Simulation summary

Crystal, Space group, System, experiment, Method, Result
pseudolyonsite (copper(II) orthovanadate), -, -, -, "r²SCAN+DMFT at 600 K, paramagnetic", largest instantaneous local moment along one axis by DMFT 0.93 μB; paramagnet's largest lasting local moment along one axis by DMFT 0.82 μB
Th5IrGa3P3, P3m1, -, -, r²SCAN, shear modulus 46 GPa; Young's modulus 121 GPa
CdGeN2, I-42d, "light: 520, lifetime: 1, gap: HSE06, bands: semilocal", -, "a photovoltaic cell's simulation (drift-diffusion, with HSE06's gap and AMSET on r²SCAN's bands)", cell efficiency under the laser at 520 nm 54.6 %; open-circuit voltage under the laser at 520 nm 1.58 V; short-circuit current per watt under the laser at 520 nm 412 mA/W; fill factor under the laser at 520 nm 84 %
trigonal LuCuZnAs2, P3m1, -, -, r²SCAN, volume 18.9 Å³/atom
rutile TiO2, P42/mnm, -, "density = 4260 kg/m³, or 4.26 g/cm³ (rutile, 298 K)", r²SCAN+U, density 4.23 g/cm³
triclinic BaNiTiO4, P1, -, -, r²SCAN+U, calculated least direct gap 1.79 eV
Na4WO5, P-1, -, -, r²SCAN, volume 11.8 Å³/atom
tetragonal RbInO2, I-42d, -, -, r²SCAN+rVV10, energy of formation -1.73 eV/atom